First-principles data

amorphous In-Ga-Zn-O (In:Ga:Zn = 1:3:6), O atom (bonded to 4 Zn; 3.80 Å from the defect) at interstitial H (charge +1; as a hydroxyl; nearest metals Zn at 2.4 Å, Zn at 2.5 Å, Zn at 2.5 Å, Zn at 2.6 Å and Ga at 2.8 Å)
functional: HSE06 on r2SCAN geometries
remark: such values missed their lab check; a learned potential made the glass
¹⁷O NMR quadrupolar coupling parameter C_Q: 3.33 MHz

low-density amorphous InGaZnO4 (4.75 g/cm³), O atom (bonded to 4 In; 2.57 Å from the defect) at an O vacancy holding two H (charge +2; as one H on metal and a hydroxyl; the missing O was bonded to 2 In and 1 Ga; nearest metals Ga at 1.7 Å, In at 2.0 Å, In at 2.3 Å, In at 3.6 Å and Zn at 4.6 Å)
functional: HSE06 on r2SCAN geometries
remark: such values missed their lab check; a learned potential made the glass
¹⁷O NMR quadrupolar coupling parameter C_Q: 2.83 MHz

amorphous In-Ga-Zn oxide (In:Ga:Zn = 2:1:1), O atom (bonded to 3 In and 1 Ga at 1.95 to 2.45 Å), defect-free, quenched sample 7
functional: HSE06 on r2SCAN geometries
remark: such values missed their lab check; a learned potential made the glass
¹⁷O NMR quadrupolar coupling parameter C_Q: 2.91 MHz

amorphous Ga-Zn oxide (Ga:Zn = 1:1), O atom (bonded to 2 Ga and 1 Zn; 3.77 Å from the defect) at interstitial H (charge -1; as H on metal; nearest metals Zn at 1.7 Å, Zn at 1.8 Å, Ga at 2.5 Å, Zn at 3.1 Å and Ga at 3.3 Å)
functional: r2SCAN
remark: such values missed their lab check; a learned potential made the glass; usually not the lowest form at this charge
¹⁷O NMR quadrupolar coupling parameter C_Q: 5.59 MHz
asymmetry parameter η of the electric field gradient tensor: 0.44

amorphous In-Ga-Zn-O (In:Ga:Zn = 2:1:2), O atom (bonded to 2 In and 1 Zn; 3.00 Å from the defect) at an O vacancy holding two H (charge 0; as two H on metals; the missing O was bonded to 2 In and 2 Zn; nearest metals In at 2.2 Å, In at 2.2 Å, Zn at 2.6 Å, Zn at 3.1 Å and In at 3.7 Å)
functional: r2SCAN
remark: such values missed their lab check; a learned potential made the glass; the sign means little, as η is near 1
¹⁷O NMR quadrupolar coupling parameter C_Q: 3.15 MHz
asymmetry parameter η of the electric field gradient tensor: 0.90

amorphous In-Ga mixed oxide with a molar In-to-Ga ratio of 1:5, O atom (bonded to 2 In and 1 Ga; 3.10 Å from the defect) at interstitial H (charge +1; as a hydroxyl; nearest metals Ga at 2.3 Å, Ga at 2.4 Å, Ga at 2.5 Å, Ga at 2.8 Å and Ga at 3.4 Å)
functional: r2SCAN
remark: such values missed their lab check; a learned potential made the glass; includes a lasting rearrangement of the glass
¹⁷O NMR quadrupolar coupling parameter C_Q: 3.74 MHz
asymmetry parameter η of the electric field gradient tensor: 0.74

amorphous In-Ga oxide (In:Ga = 3:1), O atom (bonded to 3 In and 1 Ga; to 2 In and 1 Ga without the defect; 3.60 Å from the defect) at an O vacancy holding one H (charge -1; as H on metal; the missing O was bonded to 4 In; nearest metals Ga at 1.6 Å, In at 2.2 Å, In at 2.3 Å, In at 2.6 Å and In at 3.7 Å)
functional: LAK on r2SCAN geometries
remark: such values missed their lab check; a learned potential made the glass; it may ionize in a larger cell; metals trap two of the electrons, and in HSE06 such forms are almost never as stable as charge +1
¹⁷O NMR quadrupolar coupling parameter C_Q: -2.08 MHz

amorphous In-Ga mixed oxide with a molar In-to-Ga ratio of 1:1, O atom (bonded to 3 In and 1 Ga; 3.84 Å from the defect) at interstitial H (charge -1; as a hydroxyl; nearest metals Ga at 2.4 Å, Ga at 2.5 Å, In at 2.7 Å, In at 2.7 Å and Ga at 2.7 Å)
functional: LAK on r2SCAN geometries
remark: such values missed their lab check; a learned potential made the glass; metals trap two of the electrons, and in HSE06 such forms are almost never as stable as charge +1; includes a lasting rearrangement of the glass
¹⁷O NMR quadrupolar coupling parameter C_Q: -2.25 MHz